Simulation summary

Task: estimate the DFT (r2SCAN) result for AcIr₃Zn₂ (space group P6/mmm, #191).
Answer: bulk modulus K 171 GPa

Task: estimate the the Boltzmann equation for a metal (r2SCAN, scaled by Ziman's formula, with PBEsol's spin-orbit correction) result for Ti₃WC₄ (space group R3̄m, #166).
Answer: phonon contribution to the resistivity at 77 K from Ziman's formula with the r2SCAN functional and any spin-orbit coupling (SOC) correction 5.13 μΩ·cm